DFT results

We ran r2SCAN+rVV10 on L12 Fe3Ga and found that its calculated electronic band gap is 0.00 eV.

When LaFeGa5 (space group P4/mmm) is calculated with HSE03 (remark: not the ground state; doubtful), the calculated electronic band gap is 0.00 eV.